Rh(CH$_2$CHCH$_2$)$_3$* → Rh(CH$_2$CHCH$_2$)$_2$* + CH$_2$CHCH$_2$* on NH-precovered Rh(211) (7.9 NH/nm²), cell cross-section 1.78 nm^2 by optB88-vdW//rev-vdW-DF2 (remark: the same calculation in rev-vdW-DF2 missed its lab check on clean surfaces' barriers) → transition-state energy relative to the gas-phase reactant -1.69 eV